Task: estimate the PET-MAD-S 1.6 (machine-learned potential) result for InGaAlBSb4 (Cm, No. 8).
Answer: incompressibility 54 GPa

Q: What does PET-OMat-S+D3(BJ) (machine-learned potential) give for In2GaSe3 (Cm)?
A: The incompressibility is 29 GPa.

Q: What does rigid-ion Morse (force field) give for Sr3CaAl6O13 (R3m, No. 160)?
A: The incompressibility is 79 GPa.

Task: estimate the GGA-PBEsol result for Ga2AsN (P-4m2, No. 115).
Answer: incompressibility 105 GPa

Task: estimate the r²SCAN result for In2AlGaP4 (Cm, No. 8).
Answer: incompressibility 78 GPa

Task: estimate the r²SCAN result for CsKY2Cd2N4 (I-42m, No. 121).
Answer: incompressibility 42 GPa

Q: What does PET-OMat-S (machine-learned potential) give for Mg2WMoO8 (C2)?
A: The incompressibility is 42 GPa.

Task: estimate the r²SCAN+D3(BJ)-ATM result for Ba2HfZrO6 (P4/mmm, No. 123).
Answer: incompressibility 170 GPa

Q: What does SevenNet-l3i5 (machine-learned potential) give for SnGeSi2O8 (P1, No. 1)?
A: The incompressibility is 24 GPa.

Task: estimate the rigid-ion Morse (force field) result for Ba3SrZr2Sn2O12 (I4mm, No. 107).
Answer: incompressibility 167 GPa

Task: estimate the MACE-MPA-0 (machine-learned potential) result for MgZnSnO4 (Pmc2_1, No. 26).
Answer: incompressibility 135 GPa

Q: What does MACE-MPA-0 (machine-learned potential) give for Na6SbPS8 (P-4, No. 81)?
A: The incompressibility is 22 GPa.